Calculated properties

crystal	symmetry	system	theory	remark	isotropic ²⁷Al hyperfine coupling a [MHz]	axial ²⁷Al hyperfine coupling b (A∥ = a + 2b) [MHz]
beta-Ga2O3	C2/m	Al on Ga's site next to Mg on Ga's site, charge +1, spin 1, on the Ga site with 6 O at a mean 2.00 Å and the Ga site with 6 O at a mean 2.00 Å, about C1 symmetry, nucleus: Al with 6 O at 1.88 to 2.00 Å, part of the defect, 4.9 Å from the atom with the most spin	hybrid DFT (HSE06)	the isotropic part lacks core polarization	-7.95	0.58